| Formula | Space group | System | Functional | Remark | Substitutional energy [eV] |
|---|---|---|---|---|---|
| Nb3B2 | P4/mbm, tetragonal | Nb-site Sc (6-fold site), 1-in-18 replacement | mBEEF | doubtful: it includes the strain energy of another functional's geometry | 1.15 |
| ZrTaIr2Si2 | P21/m | Ge substituting for Si (9-fold site), 1 in 8 | MS0 | doubtful: it includes the strain energy of another functional's geometry | 0.45 |